{"formula": "Sr2Ca6RhAg", "sg": "Fm-3m, No. 225", "case": "Ba-on-Sr substitution, 1 of 8 replaced", "xc": "r2SCAN", "length of lattice vector a [Å]": 11.62, "average distance from the impurity site to the 12 nearest atoms [Å]": 4.147, "ΔV/V (per-atom volumes) [%]": 0.279}
{"formula": "α-PbO2", "sg": "Pbcn, No. 60", "case": "(0 1 0)-oriented surface, 14.8 Å thin film", "xc": "HSE12s", "VBM depth below vacuum [eV]": 8.7}